Computed values

crystal; symmetry; method; result
RhMnCs2H6; No. 12; r2SCAN meta-GGA; "mass per unit volume 3.98 g cm⁻³; cohesive energy of the solid 2.68 eV/atom"
Co2Si2O7; No. 162; r2SCAN meta-GGA; calculated smallest direct band-gap energy E_g,dir 2.11 eV